Relaxed structures from a DFT study of Si on Hf's site next to Ta on Hf's site in HfZrO4 (Pc)

They can include metastable forms and reference structures, such as a clean host or a free molecule. Learned potentials proposed many of the starting structures, and made any amorphous part.

A periodic cell (Hf22O96SiTaZr24, charge +1), relaxed in HSE06:
144
Lattice="-5.2703 -10.0914 5.0721 -5.2277 5.0457 -10.1443 5.2845 -5.0457 -10.1443" pbc="T T T"
Zr -0.098 -1.177 -17.736
O -1.363 -4.89 -16.476
O -1.374 0.206 -16.462
O -0.687 -2.186 -15.95
Hf -2.425 -6.241 -15.206
Hf 0.199 -3.869 -15.205
Hf -2.41 -1.172 -15.209
O -1.17 -4.859 -13.932
O -3.785 -0.17 -13.94
O -1.157 0.169 -13.941
O -3.782 -5.25 -13.839
O -4.475 -2.82 -13.47
O -4.539 -7.887 -13.411
O -1.867 -7.245 -13.439
O 0.747 -2.857 -13.411
O -1.874 -2.188 -13.427
Zr -2.785 -8.885 -12.688
Zr -0.142 -6.243 -12.662
Zr 2.496 -3.864 -12.659
Zr -2.751 -3.839 -12.687
Zr -0.107 -1.184 -12.67
Zr -2.754 1.195 -12.67
Zr -5.416 -6.188 -12.565
O -4.016 -10.225 -11.389
O -1.407 -9.889 -11.399
O 1.194 -5.213 -11.385
O -1.514 -4.904 -11.374
O 3.852 -4.894 -11.393
O -4.013 -0.174 -11.394
O -1.356 0.214 -11.403
O -4.404 -4.76 -11.238
O -3.416 -7.745 -10.955
O -0.687 -7.265 -10.868
O 1.936 -2.85 -10.851
O -3.29 -2.709 -10.912
O -5.872 -2.399 -10.906
O -0.695 -2.194 -10.883
O -3.322 2.189 -10.867
O -6.004 -7.213 -10.779
Si -4.694 -3.374 -10.31
Hf -2.427 -11.259 -10.139
Hf -5.068 -8.901 -10.11
Hf 0.204 -8.934 -10.127
Hf 2.821 -6.234 -10.125
Hf 0.202 -3.847 -10.113
Hf -2.363 -1.072 -10.107
Hf -5.053 1.168 -10.131
Hf -2.388 -6.27 -10.033
O -3.793 -10.263 -8.874
O -1.154 -9.948 -8.864
O 1.483 -5.224 -8.856
O -6.543 -4.934 -8.948
O 4.086 -4.88 -8.868
O -3.785 -0.181 -8.853
O -6.391 0.131 -8.865
O -1.158 0.204 -8.862
O -3.704 -5.336 -8.782
O -1.114 -4.896 -8.847
O -4.542 -2.942 -8.699
O -1.89 -12.297 -8.358
O -7.182 -7.245 -8.415
O 3.374 -7.247 -8.351
O -1.895 -2.205 -8.379
O -4.535 2.19 -8.353
O -4.515 -7.916 -8.332
O 0.759 -7.923 -8.344
O -1.823 -7.295 -8.333
O 0.746 -2.86 -8.323
O -7.138 -2.195 -8.323
Zr -5.389 -6.166 -7.693
Zr -0.127 -11.305 -7.584
Zr -2.76 -8.935 -7.576
Zr 2.514 -8.919 -7.591
Zr -0.084 -6.251 -7.564
Zr -8.004 -3.906 -7.647
Zr -2.742 -3.916 -7.624
Zr 2.52 -3.858 -7.614
Zr -5.377 -1.228 -7.6
Zr -0.153 -1.187 -7.589
Zr -2.779 1.215 -7.584
O -9.282 -5.238 -6.353
O -6.637 -4.852 -6.365
O -4.017 -10.274 -6.322
O 1.237 -10.284 -6.29
O -1.385 -9.919 -6.313
O -4.038 -5.214 -6.319
O 1.24 -5.171 -6.312
O -1.408 -4.878 -6.325
O -4.061 -0.161 -6.327
O -1.458 0.168 -6.322
O -3.426 -2.788 -5.966
O -0.72 -12.305 -5.823
O -3.317 -7.904 -5.788
O 1.921 -7.886 -5.825
O -5.969 -7.227 -5.847
O -0.694 -7.237 -5.78
O -8.592 -2.865 -5.803
O 1.926 -2.753 -5.754
O -5.979 -2.206 -5.831
O -0.754 -2.219 -5.81
O -3.362 2.22 -5.808
Hf 0.195 -13.953 -5.061
Hf -5.062 -8.876 -5.083
Hf 0.187 -8.919 -5.052
Hf -7.685 -6.217 -5.091
Hf -2.448 -6.223 -5.057
Hf -5.078 -3.874 -5.071
Hf 0.168 -3.851 -5.05
Hf -2.485 -1.185 -5.078
Hf -2.428 -11.266 -5.038
O -3.818 -10.268 -3.789
O -1.169 -9.896 -3.777
O -9.073 -5.218 -3.808
O -3.81 -5.205 -3.797
O -6.451 -4.863 -3.82
O -1.182 -4.864 -3.802
O -3.828 -0.175 -3.795
O -1.206 0.16 -3.796
O -1.879 -12.288 -3.278
O -4.552 -7.883 -3.284
O -7.178 -7.217 -3.289
O -1.905 -7.218 -3.257
O -4.525 -2.846 -3.298
O -1.932 -2.214 -3.303
O 0.693 -2.882 -3.25
Zr -0.127 -6.22 -2.567
Zr -2.814 -8.892 -2.532
Zr -5.425 -6.209 -2.536
Zr -2.776 -3.877 -2.501
Zr -0.182 -1.203 -2.521
O -1.733 -10.185 -1.37
O -4.156 -10.273 -1.212
O -4.055 -5.241 -1.245
O -1.411 -4.974 -1.242
O -6.002 -7.245 -0.759
O -0.752 -2.242 -0.756
O -3.354 -7.918 -0.715
O -3.352 -2.865 -0.731
Ta -2.493 -11.239 0.027
Hf -5.143 -8.911 0.01
Hf -2.458 -6.276 0.041
O -3.847 -10.344 1.232
O -3.799 -5.253 1.28
O -4.548 -7.942 1.792

A periodic cell (Hf22O96SiTaZr24, charge +1), relaxed in HSE06:
144
Lattice="-5.2703 -10.0914 5.0721 -5.2277 5.0457 -10.1443 5.2845 -5.0457 -10.1443" pbc="T T T"
Zr -0.099 -1.19 -17.722
O -1.364 -4.862 -16.45
O -1.378 0.199 -16.45
O -0.684 -2.173 -15.906
Hf -2.408 -6.203 -15.171
Hf 0.205 -3.869 -15.185
Hf -2.422 -1.172 -15.18
O -1.15 -4.868 -13.912
O -3.774 -0.143 -13.911
O -1.158 0.21 -13.923
O -3.773 -5.228 -13.827
O -4.494 -2.817 -13.451
O -4.53 -7.893 -13.413
O -1.865 -7.245 -13.423
O 0.74 -2.853 -13.397
O -1.921 -2.173 -13.367
Zr -2.779 -8.894 -12.699
Zr -0.135 -6.241 -12.653
Zr -0.136 -1.188 -12.659
Zr -2.728 1.231 -12.664
Zr -5.406 -6.185 -12.595
Zr -2.823 -3.822 -12.56
Zr 2.501 -3.849 -12.641
O -4.012 -10.233 -11.396
O -1.4 -9.896 -11.419
O 1.198 -5.219 -11.37
O -1.504 -4.921 -11.356
O 3.845 -4.892 -11.376
O -4.006 -0.181 -11.382
O -1.392 0.187 -11.392
O -4.426 -4.85 -11.278
O -3.392 -7.777 -10.945
O -0.68 -7.268 -10.853
O 1.916 -2.84 -10.857
O -0.742 -2.229 -10.88
O -3.334 2.209 -10.888
O -6.004 -7.231 -10.811
O -5.903 -2.463 -10.798
O -3.404 -2.843 -10.729
Hf -2.431 -11.257 -10.143
Hf -5.057 -8.905 -10.126
Hf 0.214 -8.942 -10.131
Hf 2.818 -6.24 -10.116
Hf 0.198 -3.859 -10.102
Si -4.921 -3.654 -10.054
Hf -2.426 -1.15 -10.109
Hf -5.052 1.161 -10.113
Hf -2.38 -6.283 -10.036
O -6.195 -4.759 -9.201
O -3.803 -10.255 -8.873
O -1.168 -9.93 -8.875
O -3.696 -5.226 -8.853
O 4.091 -4.888 -8.854
O -6.4 0.151 -8.851
O -1.178 0.187 -8.867
O 1.489 -5.227 -8.843
O -1.103 -4.896 -8.825
O -3.793 -0.175 -8.846
O -4.567 -2.912 -8.502
O -1.893 -12.294 -8.367
O -4.491 -7.87 -8.366
O -7.145 -7.112 -8.423
O 0.753 -7.922 -8.343
O -1.843 -7.267 -8.305
O 3.375 -7.248 -8.337
O 0.744 -2.86 -8.322
O -7.16 -2.152 -8.293
O -1.899 -2.187 -8.342
O -4.532 2.187 -8.344
Zr -5.335 -6.128 -7.735
Zr -0.139 -11.279 -7.586
Zr -2.77 -8.929 -7.574
Zr 2.509 -8.922 -7.59
Zr -2.723 -3.88 -7.604
Zr 2.526 -3.861 -7.614
Zr -8.018 -3.805 -7.582
Zr -5.365 -1.206 -7.581
Zr -0.151 -1.18 -7.591
Zr -2.766 1.21 -7.584
Zr -0.08 -6.25 -7.549
O -6.628 -4.854 -6.447
O -4.044 -10.267 -6.325
O 1.238 -10.278 -6.282
O -1.394 -9.917 -6.327
O -9.29 -5.211 -6.346
O -4.021 -5.224 -6.339
O 1.239 -5.158 -6.292
O -1.401 -4.875 -6.298
O -4.045 -0.168 -6.308
O -1.444 0.18 -6.309
O -5.979 -7.238 -5.889
O -3.382 -2.808 -5.886
O -0.729 -12.305 -5.832
O -3.326 -7.909 -5.779
O 1.914 -7.865 -5.825
O -0.697 -7.242 -5.77
O -8.595 -2.846 -5.788
O 1.939 -2.731 -5.765
O -5.981 -2.2 -5.806
O -0.735 -2.221 -5.804
O -3.362 2.224 -5.811
Hf -5.097 -8.884 -5.085
Hf -7.673 -6.209 -5.116
Hf -5.053 -3.861 -5.079
Hf -2.453 -1.18 -5.055
Hf 0.178 -13.95 -5.045
Hf -2.437 -11.261 -5.042
Hf 0.196 -8.915 -5.045
Hf -2.44 -6.234 -5.049
Hf 0.16 -3.861 -5.028
O -6.446 -4.864 -3.86
O -3.83 -10.272 -3.791
O -1.174 -9.897 -3.806
O -9.069 -5.225 -3.815
O -3.805 -5.208 -3.805
O -1.163 -4.876 -3.767
O -3.794 -0.162 -3.777
O -1.144 0.142 -3.779
O -1.884 -12.306 -3.31
O -4.568 -7.887 -3.293
O -7.175 -7.221 -3.316
O -4.521 -2.853 -3.286
O 0.741 -2.834 -3.269
O -1.908 -2.22 -3.281
O -1.91 -7.216 -3.236
Zr -2.83 -8.885 -2.544
Zr -0.128 -6.254 -2.499
Zr -5.425 -6.207 -2.545
Zr -2.771 -3.884 -2.5
Zr -0.162 -1.205 -2.489
O -1.75 -10.207 -1.434
O -4.048 -5.244 -1.255
O -4.157 -10.281 -1.199
O -1.404 -4.985 -1.22
O -6.004 -7.244 -0.765
O -3.372 -7.909 -0.734
O -3.342 -2.872 -0.726
O -0.747 -2.242 -0.746
Ta -2.476 -11.247 -0.024
Hf -5.122 -8.897 0.015
Hf -2.444 -6.293 0.042
O -3.687 -10.248 1.229
O -3.809 -5.25 1.279
O -4.559 -7.914 1.802

A periodic cell (Hf22O96SiTaZr24, charge -1), relaxed in HSE06:
144
Lattice="-5.2703 -10.0914 5.0721 -5.2277 5.0457 -10.1443 5.2845 -5.0457 -10.1443" pbc="T T T"
Zr -0.101 -1.173 -17.76
O -1.663 -5.139 -16.642
O -1.375 0.192 -16.475
O -0.564 -2.074 -15.837
Si 0.381 -3.42 -15.297
Hf -2.455 -6.213 -15.162
Hf -2.405 -1.19 -15.197
O -3.783 -0.172 -13.966
O -3.883 -5.252 -13.942
O -1.329 -4.925 -13.88
O -1.151 0.182 -13.93
O 0.737 -2.871 -13.621
O -4.529 -7.92 -13.408
O -1.879 -7.302 -13.405
O -4.513 -2.866 -13.418
O -1.908 -2.155 -13.375
Zr -2.755 -8.924 -12.661
Zr -5.394 -6.224 -12.674
Zr -0.157 -6.191 -12.743
Zr -2.748 -3.899 -12.7
Zr 2.489 -3.918 -12.743
Zr -0.128 -1.214 -12.688
Zr -2.74 1.178 -12.67
O -3.995 -10.273 -11.398
O -1.369 -9.9 -11.394
O -4.007 -5.229 -11.389
O 1.231 -5.22 -11.448
O 3.859 -4.863 -11.431
O -1.372 -4.845 -11.376
O -4.006 -0.189 -11.418
O -1.387 0.181 -11.386
O 1.885 -2.839 -10.971
O -3.324 -7.902 -10.855
O -5.957 -7.249 -10.872
O -0.693 -7.217 -10.866
O -5.939 -2.194 -10.888
O -0.692 -2.193 -10.891
O -3.321 2.192 -10.88
O -3.318 -2.859 -10.833
Hf 0.203 -8.898 -10.156
Hf 0.189 -3.881 -10.157
Hf -2.402 -11.233 -10.121
Hf -5.056 -8.921 -10.139
Hf -2.424 -6.215 -10.139
Hf 2.833 -6.223 -10.141
Hf -5.04 -3.841 -10.098
Hf -2.434 -1.183 -10.133
Hf -5.054 1.165 -10.142
O -3.801 -10.264 -8.868
O -1.18 -9.903 -8.87
O -3.79 -5.207 -8.853
O 1.45 -5.215 -8.901
O -6.413 -4.888 -8.866
O -1.179 -4.86 -8.864
O 4.076 -4.861 -8.89
O -3.815 -0.135 -8.905
O -6.427 0.203 -8.889
O -1.185 0.169 -8.848
O -1.909 -12.295 -8.35
O 0.7 -7.905 -8.352
O 0.733 -2.858 -8.357
O -7.112 -2.227 -8.381
O -1.87 -2.2 -8.355
O -4.544 -7.901 -8.341
O -7.159 -7.229 -8.333
O -1.921 -7.215 -8.331
O 3.353 -7.207 -8.301
O -4.521 -2.846 -8.263
O -4.521 2.202 -8.338
Zr -0.155 -11.279 -7.595
Zr -2.784 -8.895 -7.593
Zr 2.458 -8.927 -7.603
Zr -5.388 -6.22 -7.584
Zr -0.145 -6.224 -7.613
Zr -8.003 -3.851 -7.594
Zr 2.489 -3.868 -7.602
Zr -2.768 -3.839 -7.583
Zr -0.122 -1.176 -7.604
Zr -2.789 1.136 -7.574
Zr -5.399 -1.104 -7.462
O -3.586 -0.622 -6.489
O -4.062 -10.265 -6.334
O 1.087 -10.23 -6.319
O -1.47 -9.924 -6.325
O -9.283 -5.238 -6.322
O -4.022 -5.207 -6.312
O 1.23 -5.233 -6.341
O -6.656 -4.864 -6.313
O -1.381 -4.851 -6.33
O -1.318 0.216 -6.273
O -0.734 -12.292 -5.786
O -3.356 -7.887 -5.791
O 1.948 -7.912 -5.775
O -5.967 -7.239 -5.79
O -0.721 -7.235 -5.818
O -8.6 -2.856 -5.806
O 1.905 -2.85 -5.803
O -0.717 -2.161 -5.771
O -3.333 2.202 -5.774
O -5.903 -2.186 -5.716
O -3.214 -2.931 -5.577
Hf 0.188 -13.957 -5.077
Hf -2.477 -11.29 -5.086
Hf -5.085 -8.922 -5.061
Hf 0.138 -8.909 -5.055
Hf -7.696 -6.236 -5.051
Hf -2.443 -6.208 -5.07
Hf 0.191 -3.882 -5.065
Ta -2.405 -1.178 -5.079
Hf -5.064 -3.872 -5.008
O -3.836 -10.282 -3.807
O -1.232 -9.912 -3.802
O -3.815 -5.262 -3.78
O -9.078 -5.228 -3.8
O -6.441 -4.909 -3.79
O -1.182 -4.886 -3.809
O -3.689 -0.335 -3.839
O -1.176 0.125 -3.832
O -1.932 -12.277 -3.276
O -4.547 -7.935 -3.25
O -1.912 -7.24 -3.286
O 0.72 -2.875 -3.27
O -1.883 -2.213 -3.281
O -7.169 -7.262 -3.249
O -4.571 -2.913 -3.183
Zr -2.772 -8.916 -2.531
Zr -5.399 -6.251 -2.509
Zr -0.148 -6.238 -2.531
Zr -2.785 -3.865 -2.533
Zr -0.135 -1.2 -2.52
O -4.007 -10.285 -1.258
O -1.4 -4.862 -1.266
O -1.399 -9.905 -1.248
O -4.03 -5.231 -1.247
O -3.339 -7.893 -0.729
O -5.967 -7.223 -0.696
O -3.327 -2.864 -0.697
O -0.717 -2.18 -0.713
Hf -2.442 -11.268 0.01
Hf -5.046 -8.909 0.008
Hf -2.428 -6.216 0.026
O -3.814 -10.266 1.273
O -3.845 -5.248 1.274
O -4.565 -7.924 1.826

A periodic cell (Hf22O96SiTaZr24, charge +1), relaxed in DD-r2SCAN (20.5% exact exchange):
144
Lattice="-5.2573 -10.0683 5.0593 -5.2122 5.0342 -10.1186 5.2723 -5.0342 -10.1186" pbc="T T T"
Zr -0.095 -1.171 -17.692
O -1.35 -4.873 -16.432
O -1.361 0.211 -16.42
O -0.682 -2.174 -15.897
Hf -2.417 -6.221 -15.165
Hf 0.199 -3.858 -15.165
Hf -2.404 -1.164 -15.171
O -1.173 -4.838 -13.898
O -3.78 -0.172 -13.908
O -1.161 0.181 -13.908
O -3.776 -5.241 -13.802
O -4.533 -7.876 -13.372
O -1.866 -7.217 -13.397
O 0.738 -2.857 -13.367
O -4.469 -2.819 -13.427
O -1.876 -2.167 -13.383
Zr -2.775 -8.864 -12.659
Zr -2.743 -3.825 -12.652
Zr -0.139 -6.224 -12.63
Zr 2.491 -3.852 -12.627
Zr -0.105 -1.176 -12.638
Zr -2.744 1.194 -12.638
Zr -5.395 -6.173 -12.528
O -3.997 -10.201 -11.359
O -1.395 -9.859 -11.369
O 1.2 -5.202 -11.355
O 3.85 -4.876 -11.363
O -3.994 -0.175 -11.365
O -1.345 0.219 -11.374
O -1.5 -4.885 -11.343
O -4.386 -4.751 -11.199
O -3.41 -7.721 -10.925
O -3.286 -2.703 -10.87
O -5.858 -2.396 -10.871
O -0.684 -7.242 -10.829
O 1.932 -2.844 -10.811
O -0.694 -2.184 -10.846
O -3.31 2.183 -10.827
O -5.99 -7.193 -10.739
Si -4.685 -3.369 -10.276
Hf -2.421 -11.228 -10.113
Hf -5.055 -8.88 -10.085
Hf 0.203 -8.912 -10.1
Hf 2.813 -6.215 -10.1
Hf 0.199 -3.839 -10.088
Hf -2.359 -1.065 -10.085
Hf -5.041 1.165 -10.104
Hf -2.385 -6.247 -10.011
O -3.79 -10.242 -8.853
O -6.526 -4.91 -8.932
O -1.158 -9.914 -8.843
O -3.698 -5.326 -8.76
O 1.47 -5.216 -8.836
O -1.119 -4.875 -8.826
O 4.068 -4.86 -8.848
O -3.782 -0.185 -8.833
O -6.38 0.139 -8.843
O -1.162 0.214 -8.842
O -4.535 -2.943 -8.668
O -7.171 -7.212 -8.38
O -1.898 -2.186 -8.351
O -1.893 -12.255 -8.328
O -4.51 -7.904 -8.303
O 0.75 -7.914 -8.313
O -1.826 -7.266 -8.306
O 3.358 -7.218 -8.321
O 0.736 -2.86 -8.295
O -7.124 -2.179 -8.294
O -4.531 2.177 -8.322
Zr -5.374 -6.148 -7.674
Zr -0.126 -11.274 -7.564
Zr -2.75 -8.912 -7.556
Zr 2.509 -8.898 -7.572
Zr -7.982 -3.892 -7.627
Zr -2.735 -3.903 -7.604
Zr 2.513 -3.847 -7.596
Zr -5.359 -1.223 -7.578
Zr -0.152 -1.18 -7.57
Zr -2.77 1.214 -7.565
Zr -0.084 -6.234 -7.546
O -4 -10.251 -6.303
O 1.24 -10.261 -6.271
O -1.375 -9.89 -6.295
O -9.251 -5.228 -6.335
O -4.021 -5.202 -6.3
O 1.243 -5.16 -6.295
O -1.398 -4.86 -6.307
O -6.613 -4.835 -6.349
O -4.043 -0.159 -6.31
O -1.446 0.174 -6.305
O -3.418 -2.779 -5.942
O -0.718 -12.272 -5.799
O -3.307 -7.886 -5.761
O 1.919 -7.868 -5.798
O -5.951 -7.205 -5.819
O -0.691 -7.215 -5.754
O -8.568 -2.858 -5.778
O -5.963 -2.196 -5.804
O -0.752 -2.209 -5.785
O -3.351 2.215 -5.782
O 1.921 -2.748 -5.731
Hf -5.049 -8.855 -5.068
Hf -7.667 -6.198 -5.078
Hf -5.065 -3.865 -5.057
Hf -2.479 -1.176 -5.064
Hf 0.191 -13.921 -5.05
Hf -2.422 -11.236 -5.024
Hf 0.186 -8.898 -5.038
Hf -2.443 -6.203 -5.045
Hf 0.166 -3.842 -5.039
O -3.815 -10.249 -3.779
O -1.17 -9.865 -3.767
O -9.058 -5.211 -3.801
O -3.807 -5.197 -3.789
O -6.443 -4.842 -3.813
O -1.187 -4.843 -3.793
O -3.826 -0.178 -3.787
O -1.21 0.17 -3.788
O -1.879 -12.249 -3.262
O -4.548 -7.872 -3.265
O -7.168 -7.187 -3.271
O -4.52 -2.847 -3.28
O -1.935 -2.196 -3.286
O -1.908 -7.188 -3.241
O 0.684 -2.881 -3.234
Zr -0.127 -6.203 -2.56
Zr -2.804 -8.869 -2.523
Zr -5.41 -6.191 -2.529
Zr -2.768 -3.866 -2.493
Zr -0.181 -1.196 -2.515
O -1.723 -10.156 -1.363
O -4.138 -10.252 -1.205
O -4.037 -5.231 -1.24
O -1.4 -4.958 -1.235
O -3.345 -7.902 -0.7
O -5.985 -7.222 -0.746
O -3.343 -2.859 -0.717
O -0.75 -2.232 -0.743
Ta -2.49 -11.206 0.026
Hf -5.131 -8.889 0.01
Hf -2.453 -6.257 0.041
O -3.844 -10.322 1.229
O -3.797 -5.246 1.276
O -4.546 -7.93 1.797

A periodic cell (Hf22O96SiTaZr24, charge -1), relaxed in DD-r2SCAN (20.5% exact exchange):
144
Lattice="-5.2573 -10.0683 5.0593 -5.2122 5.0342 -10.1186 5.2723 -5.0342 -10.1186" pbc="T T T"
Zr -0.094 -1.164 -17.721
O -1.666 -5.132 -16.6
O -1.356 0.194 -16.433
O -3.265 -2.862 -15.866
O -0.555 -2.074 -15.79
Si 0.392 -3.406 -15.272
Hf -2.394 -1.184 -15.16
Hf -2.451 -6.195 -15.121
O -3.873 -5.241 -13.906
O -1.321 -4.899 -13.858
O -3.774 -0.179 -13.933
O -1.148 0.187 -13.898
O 0.727 -2.885 -13.596
O -4.519 -7.908 -13.365
O -1.88 -7.265 -13.353
O -4.505 -2.866 -13.373
O -1.905 -2.138 -13.333
Zr -0.149 -6.171 -12.719
Zr -2.735 -3.886 -12.668
Zr 2.488 -3.909 -12.715
Zr -0.119 -1.213 -12.657
Zr -2.741 -8.902 -12.629
Zr -5.374 -6.207 -12.64
Zr -2.725 1.175 -12.638
O -3.971 -10.254 -11.368
O -1.352 -9.871 -11.364
O -3.985 -5.218 -11.358
O 1.241 -5.21 -11.42
O -1.355 -4.83 -11.353
O 3.862 -4.844 -11.403
O -3.982 -0.19 -11.387
O -1.37 0.184 -11.359
O 1.882 -2.829 -10.943
O -5.917 -2.182 -10.85
O -0.685 -2.185 -10.857
O -3.307 -7.888 -10.813
O -5.934 -7.228 -10.833
O -0.682 -7.193 -10.824
O -3.302 -2.853 -10.793
O -3.304 2.187 -10.845
Hf -2.389 -11.2 -10.095
Hf -5.038 -8.902 -10.113
Hf 0.207 -8.876 -10.131
Hf -2.413 -6.196 -10.115
Hf 2.829 -6.203 -10.118
Hf 0.192 -3.872 -10.133
Hf -5.023 -3.83 -10.069
Hf -2.424 -1.174 -10.106
Hf -5.036 1.164 -10.116
O 1.442 -5.207 -8.882
O 4.061 -4.838 -8.872
O -3.811 -0.137 -8.879
O -6.413 0.219 -8.865
O -3.794 -10.249 -8.847
O -1.181 -9.87 -8.849
O -3.783 -5.198 -8.833
O -6.398 -4.869 -8.845
O -1.18 -4.84 -8.847
O -1.186 0.177 -8.829
O -7.09 -2.21 -8.352
O -1.91 -12.255 -8.32
O -4.536 -7.892 -8.31
O 0.694 -7.895 -8.321
O -7.141 -7.201 -8.302
O -1.921 -7.184 -8.3
O 3.339 -7.175 -8.269
O 0.731 -2.858 -8.33
O -1.861 -2.187 -8.33
O -4.506 2.2 -8.318
O -4.511 -2.843 -8.228
Zr -0.15 -11.249 -7.576
Zr -2.773 -8.873 -7.574
Zr 2.454 -8.903 -7.584
Zr -5.368 -6.202 -7.564
Zr -0.141 -6.205 -7.596
Zr 2.488 -3.858 -7.583
Zr -7.974 -3.84 -7.576
Zr -2.756 -3.827 -7.564
Zr -0.116 -1.168 -7.586
Zr -2.781 1.133 -7.549
Zr -5.378 -1.087 -7.429
O -3.544 -0.647 -6.479
O -4.042 -10.241 -6.317
O 1.087 -10.207 -6.298
O -1.459 -9.896 -6.307
O -9.244 -5.226 -6.304
O -3.999 -5.197 -6.295
O 1.241 -5.225 -6.325
O -6.625 -4.845 -6.294
O -1.364 -4.834 -6.315
O -1.298 0.222 -6.258
O -0.728 -12.259 -5.759
O -3.342 -7.87 -5.763
O -5.945 -7.216 -5.761
O -0.713 -7.212 -5.794
O -8.57 -2.851 -5.78
O 1.908 -2.847 -5.776
O -5.877 -2.17 -5.678
O -0.705 -2.154 -5.746
O -3.315 2.195 -5.743
O -3.193 -2.936 -5.537
Hf 0.19 -13.924 -5.066
Hf -2.469 -11.259 -5.073
Hf -2.433 -6.189 -5.059
Hf 0.196 -3.877 -5.052
Ta -2.387 -1.181 -5.059
Hf -5.07 -8.901 -5.048
Hf 0.138 -8.887 -5.041
Hf -7.674 -6.218 -5.037
Hf -5.047 -3.864 -4.995
O -3.83 -10.262 -3.8
O -1.232 -9.881 -3.794
O -3.811 -5.258 -3.772
O -9.058 -5.216 -3.794
O -6.429 -4.886 -3.78
O -1.183 -4.865 -3.802
O -3.682 -0.343 -3.836
O -1.174 0.131 -3.824
O -1.932 -12.237 -3.259
O -1.911 -7.21 -3.269
O 0.716 -2.878 -3.254
O -1.877 -2.197 -3.254
O -4.54 -7.927 -3.229
O -7.154 -7.234 -3.228
O -4.565 -2.916 -3.161
Zr -2.76 -8.893 -2.523
Zr -5.381 -6.234 -2.502
Zr -0.143 -6.219 -2.524
Zr -2.774 -3.859 -2.528
Zr -0.125 -1.194 -2.511
O -3.983 -10.264 -1.253
O -1.385 -4.843 -1.261
O -1.384 -9.876 -1.242
O -4.008 -5.221 -1.242
O -3.324 -7.875 -0.713
O -5.945 -7.199 -0.679
O -3.311 -2.86 -0.682
O -0.707 -2.165 -0.695
Hf -2.432 -11.239 0.01
Hf -5.029 -8.888 0.009
Hf -2.417 -6.195 0.029
O -3.807 -10.248 1.268
O -3.839 -5.241 1.271
O -4.558 -7.915 1.833
